Computed values

Task: estimate the GGA-PBE result for hexagonal CoTiSi (P-62m, no. 189) (-2% uniaxial strain along [1-100]).
Answer: a-axis lattice constant 5.940 Å, unit cell dimension c 3.740 Å, ρ_calc 5.812 g/cc, avg. NN distance r_NN 2.396 Å, shortest Ti–neighbor distance in the first coordination shell 2.561 Å and longest Ti–neighbour distance in the first coordination sphere 3.091 Å

Q: What does r²SCAN give for BiFeO3 (R3c) (spins ferromagnetic) (remark: doubtful: it includes the strain energy of another functional's geometry)?
A: The ΔE_f is -1.40 eV/atom.

Task: estimate the SevenNet-0 (machine-learned potential) result for trigonal CuNiCo (P3m1, no. 156).
Answer: minimum optical phonon frequency ω_min at the Γ point (imaginary modes negative) 81.84 cm⁻¹

Task: estimate the GW (G0W0 from PBE) result for orthorhombic hafnium orthosilicate (Cmmm, no. 65).
Answer: theoretical band gap 3.76 eV
Measurements on HfSiO4 (amorphous) find a band gap of 6.0 eV.

Q: What does GGA-PBE give for trigonal AlInP2 (P3m1, no. 156) (on the lattice of GaAlP2)?
A: The minimum optical phonon frequency ω_min at the Γ point (imaginary modes negative) is 53.86 cm⁻¹ and the direction-averaged optical dielectric constant is 8.893.

Q: What does GGA-PBE give for monoclinic SnHfS2Se2 (Cm, no. 8) (+0.8% biaxial strain in the (001) plane) (remark: doubtful: the gap is so narrow that the bands may be crossed or inverted)?
A: The theoretical minimum vertical band gap is 0.038 eV.

Task: estimate the GGA-PBE result for tetragonal SnV2Mg5Cs2 (I4/mmm, no. 139).
Answer: maximum atom-resolved spin moment 3.080 μ_B

Q: What does GGA-PBEsol give for 2H-barium manganese trioxide (P6_3/mmc, no. 194) (-1.5% biaxial strain in the (0001) plane)?
A: The magnetic moment per atom is 0.60 μB/atom.

Task: estimate the r2SCAN+rVV10 result for tetragonal SnHfSr2O6 (I4/m, no. 87).
Answer: theoretical band gap 4.95 eV

Q: What does MACE-MPA-0 (machine-learned potential) give for TiPdZn2 (P4/mmm) (+1.6% biaxial strain in the (100) plane, other dimensions held)?
A: The energy difference ΔE with respect to the unstrained lattice is 4.601 meV per atom and the average in-plane stress (tensile positive) is 2.948 GPa.

Task: estimate the DFT-LDA result for cubic CsPbBr3 (Pm-3m).
Answer: theoretical minimum vertical band gap 1.589 eV

Task: estimate the MACE-MPA-0+D3(BJ) (machine-learned potential) result for InGaSe2 (R3m).
Answer: bulk modulus B_0 34 GPa

Q: What does MACE-MPA-0 (machine-learned potential) give for Cu2MgSi2O6 (R-3)?
A: The ΔE_f is -1.89 eV/atom.

Task: estimate the GGA-PBE result for trigonal GaInSc2N4 (P3m1, no. 156) (on the lattice of Sc2InAlN4).
Answer: average electron effective mass 0.21 m₀

Task: estimate the GFN1-xTB (tight binding) result for tetragonal ScGa2InN4 (P-42m, no. 111) (+1% uniaxial strain along [100]).
Answer: average volume per atom 12.0 Å3/atom

Q: What does PET-OMat-S (machine-learned potential) give for Fe2CoPt (P2/m)?
A: The minimum optical phonon frequency ω_min at the Γ point (imaginary modes negative) is 77.74 cm⁻¹.